Calculated properties

RbTaP2O8 (C2/m) by r2SCAN meta-GGA => a-axis lattice constant 8.640 angstrom, b-axis lattice constant 5.240 angstrom, unit cell dimension c 8.419 angstrom
L12 Pt3Al, Cr on the Al site (Cr_Al), 1/8 substitution by MACE-MPA-0 (machine-learned potential) => ΔE_sub 1.7 eV